We ran DFT (r2SCAN) on Ag diffusion along the Σ7(321)[$\bar{1}$11] STGB in fcc Rh (remark: this method missed its lab check) and found that its activation energy for migration of the Ag–vacancy pair on Rh sites along [$\bar{1}$11] is 1.27 eV and its activation energy for migration of the Ag–vacancy pair on Rh sites along [1$\bar{4}$5] is 1.56 eV.